Calculated properties

Formula & Theory & ZPE change on adsorption [eV] & q$_{ads}$ (Bader) [e] & Work function change upon adsorption at one adsorbate per 0.9 nm² [eV] & Maximum harmonic vibrational wavenumber of the adsorbate [cm⁻¹] \\
\hline
Al(CH3)2Cl adsorbed on Cu(111) & rev-vdW-DF2 & 0 & 0.01 & -0.03 & 3008 \\